DFT results

When the dissociation of MoCl(CO)4 into Mo(CO)4 and Cl in the gas phase is calculated with B2GP-PLYP-D3(BJ)//ωB97X-D3(BJ) (remark: not checked against measurements), the bond strength (BDE, 0 K) is 2.97 eV. When the gas-phase dissociation BH2Me → BHMe + H is calculated with B2GP-PLYP-D3(BJ)//ωB97X-D3(BJ) (remark: not checked against measurements), the bond strength (BDE, 0 K) is 4.36 eV. We ran PBE0-D3(BJ)//ωB97X-D3(BJ) on the reaction (CF3)2CO(g) → CF3CO(g) + CF3(g) (parent molecule: hexafluoroacetone) (remark: not checked against measurements) and found that its bond strength (BDE, 0 K) is 3.34 eV. When the gas-phase dissociation SiMe3(iPr) → SiMe2(iPr) + CH3 is calculated with B2GP-PLYP-D3(BJ)//ωB97X-D3(BJ) (remark: not checked against measurements), the bond strength (BDE, 0 K) is 3.85 eV.